Calculated properties

Crystal & Space group & System & Method & d_NN(Se–B) at q = +1 [Å] & Magnitude of the Se displacement from its lattice site for defect charge +1 [Å] & d_NN(Se–B) at q = 0 [Å] & Magnitude of the Se displacement from its lattice site for defect charge 0 [Å] & d_NN(Se–B) at q = -1 [Å] & Magnitude of the Se displacement from its lattice site for defect charge -1 [Å] \\
\hline
h-BN & P63/mmc & Se on N's site & HSE06 & 1.90 & 0.97 & 1.94 & 1.14 & 2.00 & 1.28 \\